Calculated properties

r²SCAN run on MgSc₃O in Pm3̄m, cubic, +3% shear strain between [110] and [001] (remark: without LO-TO splitting) finished: top zone-centre optical mode = 412 cm^-1
GGA-PBEsol run on Zn₃AsCl₂I in Pm, monoclinic, on the lattice of Zn3PCl2I (remark: without LO-TO splitting) finished: top zone-centre optical mode = 303 cm^-1
HSE06 run on W4AlGe in I422, on the lattice of Ta4AlGe (remark: without LO-TO splitting) finished: top zone-centre optical mode = 414 cm^-1
r²SCAN run on LuInOSe₂ in P4/nmm, tetragonal, on the lattice of LaInOSe2 (remark: without LO-TO splitting) finished: top zone-centre optical mode = 434 cm^-1
r²SCAN run on MgLa₂GeO₆ in C2/m, monoclinic (remark: without LO-TO splitting) finished: top zone-centre optical mode = 725 cm^-1
r²SCAN run on Na2PtO2 in P-3m1 (remark: without LO-TO splitting) finished: top zone-centre optical mode = 389 cm^-1
r²SCAN run on HfTiSi in P4/nmm, tetragonal, +0.8% uniaxial strain along [110] (remark: without LO-TO splitting) finished: top zone-centre optical mode = 363 cm^-1
GGA-PBEsol run on HfTiVN₃ in Imm2, orthorhombic (remark: without LO-TO splitting) finished: top zone-centre optical mode = 608 cm^-1
r²SCAN run on MgIn3 in Pm-3m (remark: without LO-TO splitting) finished: top zone-centre optical mode = 161 cm^-1
PET-OMat-S (machine-learned potential) run on Cd₂HgS₂Te in P3m1, trigonal (remark: without LO-TO splitting) finished: top zone-centre optical mode = 272 cm^-1
HSE06 run on Nb₃Cu₂ in I4/mmm, tetragonal, at 4 GPa (remark: without LO-TO splitting) finished: top zone-centre optical mode = 264 cm^-1
rVV10 run on Tl₂Ga₂Se₃Te in R3m, rhombohedral, +2.4% biaxial strain in the (0001) plane, other dimensions held (remark: without LO-TO splitting) finished: top zone-centre optical mode = 246 cm^-1